Hf2PdAu6 (C2/m, no. 12) was studied in DFT (r2SCAN), where its interband ε_2 averaged over 800–2500 nm equals 33.